Simulation summary

r²SCAN-D4//ωB97X-D3(BJ) run on gaseous TiCl3Br, name: bromotrichlorotitanium (remark: not checked against measurements) finished: adiabatic IE = 10.65 eV, EA (vertical) = 1.95 eV, adiabatic electron affinity Eea = 2.48 eV, anion vertical detachment energy = 2.79 eV